Simulation summary

Cs2TeO4 (Pnma)
functional: r2SCANh
high-frequency relative permittivity: 2.60
lowest zone-centre optical mode frequency: -14 cm⁻¹
highest zone-centre vibrational frequency including the LO shift: 846 cm⁻¹

ordered Ba₀.₅Ca₀.₅Dy₂O₄ (Pmc2₁)
functional: PBE0
high-frequency relative permittivity: 3.78
lowest zone-centre optical mode frequency: 42 cm⁻¹
highest zone-centre vibrational frequency including the LO shift: 655 cm⁻¹